[r2SCAN] Al₃CO₂ (No. 14): net magnetization = 0.00 μ_B/atom
[r²SCAN+U] Sn2MoO6 (Cc): volume = 11.9 A^3/atom
[PBEsol+DMFT at 600 K with a fixed double counting, paramagnetic] Fe₃N₄Ti (No. 121), double counting: fixed, bands: pbesol, kelvin: 600: paramagnetic DMFT band gap = 0.0 eV, DMFT quasiparticle mass enhancement m*/m_b = 1.42, Sommerfeld coefficient γ per formula unit from DMFT = 19.6 mJ/(mol K²), largest dynamically screened local magnetic moment along a single axis in the paramagnetic phase (DMFT) = 0.36 μ_B, maximum DMFT instantaneous local moment √⟨m_z²⟩ = 1.83 μ_B
[r2SCAN] Pd₂Sn (No. 62): shear modulus μ = 22 GPa, elastic modulus = 63 GPa
[G₀W₀@r²SCAN (with r²SCAN's spin-orbit coupling added)] NaSbSr (No. 189): computed lowest direct G₀W₀ quasiparticle gap including SOC = 1.87 eV, computed G0W0+SOC direct–fundamental gap difference = 0.00 eV
[HSE06] K3LiGe4 (Pnma): computed E_gap = 1.59 eV
[r2SCAN] pyrite-type CoTe₂: shear modulus μ = 50 GPa, elastic modulus = 121 GPa
[r2SCAN] Ag₃Bi₂Cs₃ (No. 64): ρ_calc = 5.60 g cm⁻³, cohesive energy of the solid = 2.21 eV atom⁻¹
[r²SCAN+rVV10] BaF₅Tl (No. 62): heat of formation = -3.03 eV atom⁻¹
[r²SCAN+U] HfO₅Ti₃ (No. 12) (remark: the magnetic order is undecided): maximum local magnetic moment = 1.08 μ_B, magnetization = 0.13 T, magnitude of the spin polarization at the Fermi level = 34 %
[r2SCAN] RhPdCu2 (Fm-3m): volume = 13.0 A^3/atom
[SCAN] GaO₄Ru (No. 113): net magnetization = 0.00 μ_B/atom
[r²SCAN+rVV10] ordered MgTe₀.₈S₀.₂ (No. 11): net magnetization = 0.00 μ_B/atom
[r²SCAN+U+rVV10] BiNi2TiO6 (Pbcn): volume = 11.0 A^3/atom
[r2SCAN] Cr₂Cu₂MnSr₃W (No. 164): maximum local magnetic moment = 3.94 μ_B
[r2SCAN] MoO₄P (No. 63): volume = 11.6 A^3/atom